DFT results

Calculations on the reaction SiH2Cl2(g) → SiH2Cl* + Cl* (dissociative adsorption) at the two atoms of the upper terrace's last dimer (bare Si and bare Si) on otherwise H-covered Si(001)-2×1 with rebonded SB steps (4.73 nm² cell) with RPBE//r2SCAN+rVV10 (remark: r2SCAN+rVV10 missed its lab check on barriers) yield an activation barrier (from the adsorbed state) of 0.05 eV, a transition-state energy (relative to the separated reactants) of 0.17 eV, a reverse barrier of 1.85 eV and an overall barrier (largest rise from any state to a later one) of 0.17 eV.

With r2SCAN+rVV10, we obtain for the etch step (*O)SiF3 + HF(g) → *OH + SiF4(g) (HF breaking the last Si-O back bond, with a neighbouring group of the surface as the proton's relay; once the site has reacted with 1 HF) on a-SiO₂ with 4.1 OH/nm² (1.45 nm² cell, Si site starting with 1.56, 1.57 and 1.57 Å bonds to F and one 1.59 Å bond to O) (remark: this method missed its lab check on barriers; a higher saddle may lie on the way; a lower path may exist; one patch of a glass that a learned potential made; one site of one small amorphous model; the saddle covers only a later part of the step; the surface is metastable, as it has a lower form) an activation barrier (from the adsorbed state) of 2.30 eV and a transition-state energy (relative to the separated reactants) of 1.53 eV.

With r2SCAN+rVV10, we obtain for the etch step F2(g) → 2 F (together on the site's own Si), with the surface's Ge-Si and Si-H parted (the first reaction of F2 near the Si-Ge dimer bond of (*Ge)2(*GeH)SiH) on Si₀.₅Ge₀.₅(100)(2×1) with one H per dimer atom (1.22 nm² cell, Ge site starting with one 1.54 Å bond to H and 2.40, 2.41 and 2.44 Å bonds to Si) (remark: this method missed its lab check on barriers; another bond may react more easily; no saddle was found; one random arrangement of the alloy) an activation barrier (from the start of the path) of 0.00 eV.

With rev-vdW-DF2//r2SCAN+rVV10, we obtain for the reaction C5HF6O2* + H2O → Hhfac + OH* at a full inhibitor layer of hexafluoroacetylacetone (enol) (bound by Hhfac + NH2* → C5HO2F6* + NH3; 1.7 per nm²) on amorphous Si3N4 with 4.3 NH2 and 4.3 NH per nm² (1.16 nm² cell) (remark: r2SCAN+rVV10 missed its lab check on layers' densities and losses; its edge-sharing tetrahedra may be unusually reactive; one patch of a glass that a learned potential made; the slab has a lower form) an activation barrier (from the adsorbed state) of 1.06 eV, a transition-state energy (relative to the separated reactants) of 0.77 eV, a reaction energy (from the separated reactants to the adsorbed products) of -0.64 eV, a reaction energy (from the separated reactants to the separated products) of 0.11 eV and a desorption energy of the gaseous product of 0.75 eV.